{"formula": "Cd2ZnS3", "sg": "#156", "case": "P on the S site (site 6 of 6), 5.56% P-doped", "xc": "DFT (PBE)", "remark": "doubtful: the moment doesn't fit the electron count, so bands are partly filled on this k-mesh", "total spin magnetic moment of the cell [μB]": 0.556, "largest local magnetic moment (spin contribution) [μB]": 0.105}
{"formula": "In5P2As3", "sg": "R3m", "case": "(11-20) surface, 8.6 Å film", "xc": "DFT (PBE)", "avg. NN distance rNN [Å]": 2.598, "slab thickness between the outermost nuclei [Å]": 7.182, "shortest interatomic contact [Å]": 2.547}
{"formula": "WCu5 (10-10) surface", "sg": "#182", "case": "t_film = 11.7 Å", "xc": "DFT (PBE)", "theoretical E_gap [eV]": 0.0}
{"formula": "Al3GaP4", "sg": "#215", "case": "neutral antisite P on the Ga sublattice, 32-atom simulation cell, with respect to the elemental phases", "xc": "PET-OMat-S (machine-learned potential)", "E_f [eV]": 2.4}